Computed values

Within r2SCAN, Cu8As (I4/mmm, #139) is found to have a worst-axis ρ_0λ of 10.6 ×10⁻¹⁶ Ω m².